DFT results

Compound & Space group & System & Theory & Remark & Result & measured \\
\hline
L10 NiCu & P4/mmm & Pt substituting for Ni, 25% Pt & RPBE & doubtful: the average over energy may be far from the value at the Fermi level itself, and can even change the other way & DOS near E$_{F}$ (about ±0.4 eV) 1.162 states/eV per atom & - \\
w-BN & - & (11$\bar{2}$0) face, 3.8 Å film & r2SCAN meta-GGA & - & E$_{vac}$ − E$_{VBM}$ 6.5 eV & - \\
Cs$_{3}$BiAs$_{2}$F$_{18}$ & P$\bar{3}$ & - & r2SCAN meta-GGA & doubtful & CBM effective mass 3.55 mₑ & - \\
Ge5Si11 & Pm & neutral Si vacancy (site 1 of 11), 32-atom cell, Si-rich & PET-OMat-S (machine-learned potential) & - & formation energy 2.5 eV & - \\
H$_{6}$AlO$_{4}$Cl & C2/c & neutral interstitial Cu atom, 48-atom cell, from the pure elements & r2SCAN meta-GGA & doubtful: it includes the strain energy of another functional's geometry & formation energy 3.4 eV & - \\
monoclinic HfO$_{2}$ & - & (010) face, 5.1 Å film & DFT-LDA & - & electron affinity (EA) 2.2 eV & HfO2 (phase not stated): electron affinity = 2.5 eV \\
orthorhombic ZnSiN2 & Pna21 & (100) surface, 13.1 Å film & HSE06@PBE & - & electron affinity (EA) 3.0 eV & - \\
Zr$_{2}$CSn MAX phase & P6$_{3}$/mmc & neutral vacancy on the Sn sublattice, 32-atom cell & GGA-PBE & - & DOS near E$_{F}$ (about ±0.4 eV) 0.457 states/eV per atom & - \\
rock-salt InN & Fm-3m & (001) surface, 14.0 Å film & DFT-LDA & doubtful: it includes the strain energy of another functional's geometry & surface energy per unit area 1.1 J/m² & - \\
Bi2Sb2SeSTe4 & - & sheet & PBE+D3(BJ) & - & computed energy band gap 0.7 eV & - \\
Cd$_{2}$STe & P$\bar{4}$m2 & - & PBE+D3(BJ) & - & average volume per atom 30 Å^3/atom & - \\
PdAuSn8 & C222 & (010) surface, 5.8 Å film & GGA-PBE & - & WF 4.2 eV & - \\